TcP₃ (Pnma) | DFT-r2SCAN | C44 159 GPa | C55 156 GPa | C66 94.4 GPa
MnAuZn (P-62m) | DFT-r2SCAN | C11 184 GPa | C12 102 GPa | C13 84.3 GPa | C33 120 GPa | C44 40.8 GPa